formula  space group  functional  energy of formation [eV per atom]
ThTeO4  Pca21  r²SCAN+rVV10  -2.67